First-principles data

According to DFT-PBEsol, L1₂-ordered Pd3Ag has a D(E) averaged from about 0.2 eV below to about 0.2 eV above E_F of 1.030 states/eV per atom.